{"formula": "cubic Ni3 Si1", "sg": "Pm-3m", "case": "Ag incorporated on the Ni sublattice, chemical potentials bounded by the elemental phases or spontaneous vacancy formation, competing compounds not considered", "xc": "r²SCAN", "remark": "not checked against measurements", "solution energy (Ni-rich, Ag from bulk Ag) [eV]": 1.98, "solution energy (Si-rich, Ag from bulk Ag) [eV]": 1.40}
{"formula": "NiSi2", "sg": "Fm-3m", "case": "Sc on Ni's site", "xc": "r²SCAN", "remark": "not checked against measurements", "solution energy (against bulk Sc and bulk Ni) [eV]": 3.36}
{"formula": "single interstitial La atom in a-W4N", "case": "largest-void insertion with ionic relaxation, mean of the per-site values", "xc": "PBEsol on r2SCAN geometries", "remark": "not checked against measurements; a learned potential made the glass", "solution energy (against bulk La) [eV]": 1.65}
{"formula": "orthorhombic Si2 Ti1", "sg": "Cmcm", "case": "Pt incorporated on the Ti sublattice", "xc": "RPBE on r2SCAN geometries", "remark": "not checked against measurements", "solution energy (against bulk Pt and bulk Ti) [eV]": 2.40}
{"formula": "tetragonal N5 Ta4", "sg": "I4/m", "case": "Y incorporated on the Ta sublattice, chemical potentials bounded by the elemental phases or spontaneous vacancy formation, competing compounds not considered", "xc": "RPBE on r2SCAN geometries", "remark": "not checked against measurements", "solution energy (Ta-rich, Y from bulk Y) [eV]": -0.33, "solution energy (N-rich, Y from bulk Y) [eV]": -2.10}
{"formula": "orthorhombic Ni2 Si1", "sg": "Pnma", "case": "Mn incorporated on the Ni sublattice, most favorable crystallographically distinct site", "xc": "optB86b-vdW on r2SCAN geometries", "remark": "not checked against measurements", "solution energy (against bulk Mn and bulk Ni) [eV]": 0.70}
{"formula": "cubic Al1 Rh1", "sg": "Pm-3m", "case": "Nb incorporated on the Rh sublattice", "xc": "r²SCAN", "remark": "not checked against measurements", "solution energy (against bulk Nb and bulk Rh) [eV]": 3.04}
{"formula": "ZrSi2", "sg": "Cmcm", "case": "V on Si's site, the lowest of the inequivalent sites", "xc": "r²SCAN", "remark": "not checked against measurements", "solution energy (against bulk V and bulk Si) [eV]": 1.04}